| Formula | Space group | Method | Remark | Result |
|---|---|---|---|---|
| ordered MgS0.2Te0.8 | No. 119 | PET-OMAD-S (machine-learned potential) | - | Voigt–Reuss–Hill shear modulus 12.31 GPa; VRH Young's modulus 33.32 GPa; elastic stiffness coefficient c11 59.18 GPa; elastic stiffness coefficient c12 24.84 GPa; elastic stiffness coefficient c13 32.68 GPa; elastic stiffness coefficient c33 43.56 GPa |
| ordered Cd0.8Zn0.2Se0.4Te0.6 | No. 44 | GGA-PBEsol | - | Voigt–Reuss–Hill shear modulus 16.10 GPa; VRH Young's modulus 43.36 GPa; νH 0.346; polycrystalline P-wave velocity 3.446 km s⁻¹; transverse acoustic velocity vT in polycrystalline form 1.671 km s⁻¹ |
| ordered BaAl1.5Ga0.5Se4 | No. 6 | PET-OMat-S (machine-learned potential) | - | Voigt–Reuss–Hill shear modulus 14.36 GPa; VRH Young's modulus 36.43 GPa; highest phonon frequency at q = 0 for the cell used in the calculation 413.4 cm⁻¹; ΔH_mix relative to BaGa2Se4 (Cccm) and BaAl2Se4 (Cccm) 0.657 meV atom⁻¹; νH 0.268; polycrystalline P-wave velocity 3.305 km s⁻¹ |
| ordered Cs0.25Rb0.75O | No. 5 | GGA-PBEsol | - | Voigt–Reuss–Hill shear modulus 11.40 GPa; VRH Young's modulus 30.44 GPa; highest phonon frequency at q = 0 for the cell used in the calculation 837.8 cm⁻¹; ΔH_mix relative to CsO (Cmce) and RbO (Cmce) 3.192 meV atom⁻¹; νH 0.336; polycrystalline P-wave velocity 3.316 km s⁻¹ |
| PbCdSTe | No. 160 | PET-MAD-S 1.6 (machine-learned potential) | - | Voigt–Reuss–Hill shear modulus 5.07 GPa; VRH Young's modulus 14.18 GPa; elastic stiffness coefficient c11 57.75 GPa; elastic stiffness coefficient c12 50.38 GPa; elastic stiffness coefficient c13 12.11 GPa; elastic stiffness coefficient c33 14.98 GPa |
| TiNb5C3 | No. 157 | SevenNet-0 (machine-learned potential) | doubtful: the cell is unstable against strain in DFT | Voigt–Reuss–Hill shear modulus 63.72 GPa; VRH Young's modulus 172.7 GPa; νH 0.355; polycrystalline P-wave velocity 6.296 km s⁻¹; transverse acoustic velocity vT in polycrystalline form 2.986 km s⁻¹; Debye temperature from elastic constants 413.4 K |
| Hg3SSe2 | No. 9 | MACE-MPA-0 (machine-learned potential) | - | Voigt–Reuss–Hill shear modulus 13.09 GPa; VRH Young's modulus 35.56 GPa; highest phonon frequency at q = 0 for the cell used in the calculation 229.0 cm⁻¹; νH 0.358; polycrystalline P-wave velocity 2.836 km s⁻¹; transverse acoustic velocity vT in polycrystalline form 1.332 km s⁻¹ |
| Sc2HfO | No. 65 | SevenNet-0 (machine-learned potential) | - | Voigt–Reuss–Hill shear modulus 26.22 GPa; VRH Young's modulus 73.71 GPa; νH 0.405; polycrystalline P-wave velocity 4.976 km s⁻¹; transverse acoustic velocity vT in polycrystalline form 1.985 km s⁻¹; Debye temperature from elastic constants 256.7 K |
| Hf4ZnGaN2 | No. 187 | SevenNet-0 (machine-learned potential) | - | Voigt–Reuss–Hill shear modulus 55.04 GPa; VRH Young's modulus 145.8 GPa; elastic stiffness coefficient c11 227.9 GPa; elastic stiffness coefficient c12 95.56 GPa; elastic stiffness coefficient c13 107.9 GPa; elastic stiffness coefficient c33 175.4 GPa |
| GaAlNSb | No. 9 | PET-OMat-S (machine-learned potential) | - | Voigt–Reuss–Hill shear modulus 54.56 GPa; VRH Young's modulus 135.2 GPa; νH 0.239; polycrystalline P-wave velocity 5.499 km s⁻¹; transverse acoustic velocity vT in polycrystalline form 3.221 km s⁻¹; Debye temperature from elastic constants 403.1 K |
| Hg3S2Se | No. 186 | GGA-PBEsol | - | Voigt–Reuss–Hill shear modulus 14.85 GPa; VRH Young's modulus 40.95 GPa; elastic stiffness coefficient c11 77.24 GPa; elastic stiffness coefficient c12 49.59 GPa; elastic stiffness coefficient c13 41.03 GPa; elastic stiffness coefficient c33 89.63 GPa |
| NaLaTe2 | R3m | PET-MAD-S 1.6 (machine-learned potential) | - | Voigt–Reuss–Hill shear modulus 9.00 GPa; VRH Young's modulus 24.43 GPa; elastic stiffness coefficient c11 53.57 GPa; elastic stiffness coefficient c12 16.93 GPa; elastic stiffness coefficient c13 15.59 GPa; elastic stiffness coefficient c33 53.97 GPa |
| ordered In1.5Ga0.5BP3 | No. 156 | PET-OMat-S+D3(BJ) (machine-learned potential) | - | Voigt–Reuss–Hill shear modulus 35.37 GPa; VRH Young's modulus 93.21 GPa; elastic stiffness coefficient c11 122.4 GPa; elastic stiffness coefficient c12 56.78 GPa; elastic stiffness coefficient c13 56.08 GPa; elastic stiffness coefficient c33 201.1 GPa |
| Zn4S2SeTe | I-42m | MACE-MPA-0 (machine-learned potential) | - | Voigt–Reuss–Hill shear modulus 26.26 GPa; VRH Young's modulus 68.24 GPa; elastic stiffness coefficient c11 76.61 GPa; elastic stiffness coefficient c12 45.34 GPa; elastic stiffness coefficient c13 45.92 GPa; elastic stiffness coefficient c33 82.72 GPa |
| Mg4RhNi | No. 97 | PET-OMat-S (machine-learned potential) | - | Voigt–Reuss–Hill shear modulus 28.43 GPa; VRH Young's modulus 73.79 GPa; elastic stiffness coefficient c11 88.86 GPa; elastic stiffness coefficient c12 60.85 GPa; elastic stiffness coefficient c13 36.39 GPa; elastic stiffness coefficient c33 102.7 GPa |
| NiP2 | Pnnm | PET-OMAD-S (machine-learned potential) | - | Voigt–Reuss–Hill shear modulus 70.22 GPa; VRH Young's modulus 180.1 GPa; νH 0.283; polycrystalline P-wave velocity 6.844 km s⁻¹; transverse acoustic velocity vT in polycrystalline form 3.766 km s⁻¹; Debye temperature from elastic constants 525.0 K |
| CsTlI2 | No. 160 | GGA-PBEsol | - | Voigt–Reuss–Hill shear modulus 5.04 GPa; VRH Young's modulus 13.44 GPa; elastic stiffness coefficient c11 16.98 GPa; elastic stiffness coefficient c12 10.57 GPa; elastic stiffness coefficient c13 11.60 GPa |
| Pt2CuSi | P4/mmm | MACE-MPA-0 (machine-learned potential) | - | Voigt–Reuss–Hill shear modulus 25.88 GPa; VRH Young's modulus 73.96 GPa; elastic stiffness coefficient c11 195.3 GPa; elastic stiffness coefficient c12 147.1 GPa; elastic stiffness coefficient c13 163.3 GPa; elastic stiffness coefficient c33 250.9 GPa |
| TiGaAs | No. 129 | PET-OMat-S (machine-learned potential) | - | Voigt–Reuss–Hill shear modulus 25.50 GPa; VRH Young's modulus 70.60 GPa; elastic stiffness coefficient c11 149.6 GPa; elastic stiffness coefficient c12 106.9 GPa; elastic stiffness coefficient c13 64.64 GPa; elastic stiffness coefficient c33 150.1 GPa |
| Ga2Al5P4Sb3 | No. 160 | GGA-PBEsol | - | Voigt–Reuss–Hill shear modulus 36.04 GPa; VRH Young's modulus 91.69 GPa; elastic stiffness coefficient c11 119.1 GPa; elastic stiffness coefficient c12 42.94 GPa; elastic stiffness coefficient c13 35.48 GPa; elastic stiffness coefficient c33 137.4 GPa |
| ordered Mg0.25Zn0.75WO4 | No. 3 | PET-OMAD-S+D3(BJ) (machine-learned potential) | - | Voigt–Reuss–Hill shear modulus 59.11 GPa; VRH Young's modulus 157.7 GPa; νH 0.334; polycrystalline P-wave velocity 5.517 km s⁻¹; transverse acoustic velocity vT in polycrystalline form 2.754 km s⁻¹; Debye temperature from elastic constants 416.7 K |
| TaMoSi2 | No. 25 | PET-MAD-S 1.6 (machine-learned potential) | doubtful: it relaxed to a cell whose proportions differ from the given one's by over 8% | Voigt–Reuss–Hill shear modulus 63.99 GPa; VRH Young's modulus 172.1 GPa; νH 0.345; polycrystalline P-wave velocity 5.430 km s⁻¹; transverse acoustic velocity vT in polycrystalline form 2.644 km s⁻¹; Debye temperature from elastic constants 357.8 K |
| AgLa2C3O9F | No. 187 | GGA-PBEsol | - | Voigt–Reuss–Hill shear modulus 32.15 GPa; VRH Young's modulus 87.42 GPa; elastic stiffness coefficient c11 177.8 GPa; elastic stiffness coefficient c12 90.74 GPa; elastic stiffness coefficient c13 60.77 GPa |
| TiPdAu2 | Pmmn | MACE-MPA-0 (machine-learned potential) | - | Voigt–Reuss–Hill shear modulus 52.65 GPa; VRH Young's modulus 142.6 GPa; νH 0.354; polycrystalline P-wave velocity 4.109 km s⁻¹; transverse acoustic velocity vT in polycrystalline form 1.954 km s⁻¹; Debye temperature from elastic constants 257.0 K |